r²SCAN+rVV10 run on Li2RhGa (space group F-43m), on the lattice of Li2AuGa finished: computed band-gap energy = 0.00 eV
PBE run on ε-dititanium nitride, biaxially strained by +0.5% in the (001) plane finished: ε_zz (z normal to the (001) plane) = -0.234 %
LDA run on SnGeSeTe (space group Pm), -0.8% uniaxial strain along [010] finished: computed lowest direct bandgap = 0.549 eV
PET-OMAD-S (machine-learned potential) run on PbGeO3 (space group Pm-3m) (remark: without LO-TO splitting) finished: highest Γ-point phonon frequency = 542 cm⁻¹
rSCAN run on CuFeSi2 (space group Pmn21) finished: magnetic moment = 0.25 μ_B/atom
PBE0 run on HfGeSi4N8 (space group I-4) finished: computed band-gap energy = 4.43 eV
optB88-vdW run on CoNi3Si4 (space group Pm), +3% biaxial strain in the (010) plane, other dimensions held finished: DOS within ~0.2 eV of E_F = 0.285 states/eV per atom
B3PW91 run on In2AsP (space group P3m1), biaxially strained by -1% in the (0001) plane finished: computed lowest direct bandgap = 1.030 eV